DFT results

Crystal  Symmetry  Functional  Remark  Direct absorption onset at α = 1 μm⁻¹ [eV]  Calculated absorption edge offset above Eg [eV]  Direct absorption onset at α = 10 μm⁻¹ [eV]  α_direct at λ = 589 nm [per μm]  Ideal solar cell efficiency for a 0.5 μm thick absorber with direct absorption only [%]
K2Zr(IO3)6  R-3  r²SCAN shifted to the HSE06 gap  -  4.97  0.23  4.99  0.00  0.0
K2Tl2CdF6  C2/m  r²SCAN shifted to the HSE06 gap  -  5.05  0.35  5.20  0.00  0.0
Zn2CoCl6  C2/c  r²SCAN+U+rVV10 shifted to the HSE06 gap  -  4.74  0.00  4.79  0.00  0.0
RbZrCl5  C2/c  r²SCAN+rVV10 shifted to the HSE06 gap  -  4.27  0.10  4.47  0.00  0.0
LaTa7O19  P-6c2  r²SCAN shifted to the HSE06 gap  -  4.99  0.27  5.24  0.00  0.0
C6H6AgNO3S  P21/c  r²SCAN+rVV10 shifted to the HSE06 gap  -  4.46  0.23  4.57  0.00  0.0
SbOF3  Immm  r²SCAN+rVV10 shifted to the HSE06 gap  -  4.26  0.51  5.64  0.00  0.0
Rb3VOF5  I4mm  r²SCAN+U shifted to the HSE06 gap  -  6.58  2.40  6.63  0.00  0.0
Li2MgMnF6  R3  r²SCAN+U shifted to the HSE06 gap  -  7.40  1.44  9.57  0.00  0.0
ordered Cs0.5Rb1.5WS4  P-3m1  r²SCAN+rVV10 shifted to the HSE06 gap  -  2.98  0.10  3.12  0.00  4.5
Ba2NdUO6  C2/m  r²SCAN+U shifted to the HSE06 gap  4f levels left out  5.47  1.57  5.69  0.00  0.0
ordered Ba0.5Ca0.5O2  P-1  r²SCAN shifted to the HSE06 gap  -  4.96  0.32  5.49  0.00  0.0
C14H17ClN2  P-1  r²SCAN+rVV10 shifted to the HSE06 gap  -  5.21  0.23  5.40  0.00  0.0
Fe2P2O7  P2_1/c  r²SCAN+U shifted to the HSE06 gap  -  4.17  0.05  6.49  0.00  0.0
BiGaHfO5  C2/c  r²SCAN shifted to the HSE06 gap with spin–orbit coupling  -  3.21  0.47  3.47  0.00  3.5
MgFe2(PO4)2  C2/c  r²SCAN+U shifted to the HSE06 gap  -  4.44  0.99  6.38  0.00  0.1
RbTlClF  P3m1  r²SCAN+rVV10 shifted to the HSE06 gap  -  4.74  0.09  4.82  0.00  0.0
C22H26Br2N2O2  P-1  r²SCAN+rVV10 shifted to the HSE06 gap  -  3.71  0.07  3.90  0.00  0.5
FrCuScF6  Imma  r²SCAN shifted to the HSE06 gap  -  4.66  0.09  6.23  0.00  0.0
Rb2TlPuCl6  P2_1/c  r²SCAN+rVV10 shifted to the HSE06 gap  -  4.26  0.71  6.11  0.00  0.1
Cs2Y2ZrS6  C2/m  r²SCAN+rVV10 shifted to the HSE06 gap  -  3.47  0.65  3.61  0.00  1.3
BaLaNpO6  P-31c  r²SCAN shifted to the HSE06 gap  -  3.35  0.19  4.28  0.00  1.9
SrEuI2F2  P4mm  r²SCAN+rVV10 shifted to the HSE06 gap  -  3.76  0.17  4.18  0.00  0.4
Pu(TeO3)2  P2_1/c  r²SCAN shifted to the HSE06 gap  -  2.87  0.08  4.53  0.00  5.9